First-principles data

formula  space group  method  mean Zn Bader volume [Å^3]  mean In Bader volume [Å^3]  mean Ga Bader volume [Å^3]  mean O Bader volume [Å^3]
Zn$_2$InGaO$_5$  #194  r2SCAN  10.4  11.8  7.9  13.0